| Crystal | Space group | Case | Theory | Remark | Result |
|---|---|---|---|---|---|
| baddeleyite-type HfO2 | - | substitutional Sc on the Hf site | DD-RSH-CAM | less sure for a partly filled d or f shell; this method missed its lab check | transition level ε(3+/2+) measured from the VBM 0.54 eV; transition level ε(3+/2+) measured down from the CBM 6.24 eV; transition level ε(2+/+) measured from the VBM 0.95 eV; transition level ε(2+/+) measured down from the CBM 5.83 eV; transition level ε(+/-) measured from the VBM 1.64 eV; transition level ε(+/-) measured down from the CBM 5.15 eV |
| quartz (SiO2) | #154 | substitutional Os on the Si site, net spin 0 μB at charge 0 and 1 μB at charge -1, in a metastable form at charge -1 | HISS | the spin is unsure; a lower electronic state was found; this method missed its lab check | acceptor ionization energy (0/-) 5.84 eV; transition level ε(0/-) measured down from the CBM 3.14 eV |